First-principles data

Task: estimate the r2SCAN+rVV10 result for the reaction C2H5O* + H2 → EtOH + H* at a full inhibitor layer of ethanol (bound by EtOH + OH* → C2H5O* + H2O; 5.9 per nm²) on amorphous HfO2 with 6.7 OH per nm² (1.19 nm² cell) (remark: one patch of a glass that a learned potential made; the reference surface relaxed to a lower form).
Answer: length of the new H-Hf bond in the product 1.88 Å